Computed values

tetragonal W2MoGeSi5 in I4mm by DFT-r2SCAN -> ρ 9.14 g/cm^3, decomposition energy (negative if stable) 35 meV atom⁻¹, cohesive energy 5.70 eV/atom, DOS(E_F) 0.07 per eV per atom
tetragonal Cu2InBSe4 in I-4 by r2SCANh -> formation energy per atom -0.40 eV/atom
cubic Ca3ThN3 in Pm-3m by r2SCAN+rVV10 -> modulus of rigidity 71 GPa, Young's modulus 176 GPa
Mg3CdO4 in Pmn21, (010) surface by DFT-r2SCAN -> valence band maximum below the vacuum level 5.71 eV